Simulation summary

Task: estimate the DFT (r2SCAN) result for CsTlCl$_3$ (space group Fm-3m, no. 225) (uniaxial strain ε = -1% along [111]) (remark: doubtful).
Answer: electron band mass 0.31 mₑ